Computed values

* TaSn2Pt2Se10 (P-3m1), neutral Ta-on-Pt antisite, 45-atom cell: r2SCAN+D3(BJ) density of states within about 0.4 eV of the Fermi level 0.249 states/eV per atom
* Ta3Co2Cu (P4/mmm): AM05 density of states within about 0.4 eV of the Fermi level 1.011 states/eV per atom
* Cu4Zn8Sn (C2/m), neutral vacancy on the zinc sublattice (V_Zn) (14-fold site), 26-atom supercell: HSE06 density of states within about 0.4 eV of the Fermi level 0.246 states/eV per atom
* RuB (P-6m2), In substituting for Ru, 1 in 18: HSE06 density of states within about 0.4 eV of the Fermi level 0.220 states/eV per atom
* Nb11ReAl4 (P1), pair arrangement: intermediate: HSE06 density of states within about 0.4 eV of the Fermi level 0.865 states/eV per atom
* ZrPtAl (P-62m): HSE06 (remark: doubtful: the cells may differ in a second way, such as a distortion that only some of them made, so their differences needn't come from the stated change) density of states within about 0.4 eV of the Fermi level 0.502 states/eV per atom
* SrNb5O8 (P4/m), tantalum dopant on a niobium site (Ta_Nb) (4-fold site), on 1 of 10 sublattice sites: PBEsol density of states within about 0.4 eV of the Fermi level 0.205 states/eV per atom
* 6R-TaS2 (R3m), Na substituting for Ta (site 2 of 2), 1 in 8: optB86b-vdW density of states within about 0.4 eV of the Fermi level 0.487 states/eV per atom
* YIrGa (Pnma), Sc substituting for Y, 1 in 8: HLE17 density of states within about 0.4 eV of the Fermi level 0.600 states/eV per atom
* delta-TiN: HSE06 density of states within about 0.4 eV of the Fermi level 0.331 states/eV per atom
* Zr3Ti4NiSi8 (Pm), neutral vacancy on the zirconium sublattice (V_Zr) (site 2 of 3), 32-atom supercell: PBEsol density of states within about 0.4 eV of the Fermi level 0.507 states/eV per atom
* W5MoAl2 (P-4m2): HISS density of states within about 0.4 eV of the Fermi level 0.308 states/eV per atom
* TiNbWCo9 (Amm2), aluminum dopant on a cobalt site (Al_Co) (next to 8 Co, 2 Nb and 2 W), on 1 of 18 sublattice sites: PBEsol (remark: doubtful: it relaxed to a cell whose proportions differ from the given one's by over 8%) density of states within about 0.4 eV of the Fermi level 0.922 states/eV per atom
* Ta4NbFe (C2/m): r2SCAN density of states within about 0.4 eV of the Fermi level 0.885 states/eV per atom, spin polarisation near the Fermi level -3.90 %, shear modulus (Hill average) 64.52 GPa, Young's modulus (Hill average) 173.8 GPa, largest spin moment on one atom 1.625 μB, energy of mixing from Ta5Fe and Nb5Fe in the C2/m structure -16.70 meV/atom
* CoCu3Al6 (P3m1): r2SCAN+rVV10 density of states within about 0.4 eV of the Fermi level 0.186 states/eV per atom
* KNa2 (P6_3/mmc), neutral sodium antisite on the potassium site (Na_K), 36-atom supercell: BLYP density of states within about 0.4 eV of the Fermi level 0.538 states/eV per atom